Simulation summary

r²SCAN+rVV10 predicts that monoclinic (P21/c) HfO2 with Sc on 12.5% of the cation sites and F on 6.25% of the anion sites (stress-free, one quasi-random Hf28Sc4O60F4 cell) has a monoclinic angle of 99.4 degrees and a volume per cation site of 34.32 Å³.
r²SCAN+rVV10 predicts that P21/c ZrO2 with 18.8% of the cations replaced by Ge (fully relaxed Zr26Ge6O64 supercell, one special quasi-random structure) (remark: the monoclinic phase is strongly distorted) has a monoclinic angle of 97.4 degrees and a volume per cation site of 34.25 Å³.
r²SCAN+rVV10 gives N-doped m-ZrO2 (P21/c), 6.25% of anion sites substituted, with 3.12% compensating O vacancies (variable-cell relaxation to zero stress, Zr32O58N4 supercell) a monoclinic angle of 99.4 degrees and a volume per cation site of 35.31 Å³.
r²SCAN+rVV10 gives HfO2:Sm (18.8 cat%) in the monoclinic P21/c phase with compensating V_O on 4.69% of sites (fully relaxed Hf26Sm6O61 supercell, one special quasi-random structure) a monoclinic angle of 98.3 degrees and a volume per cation site of 35.75 Å³.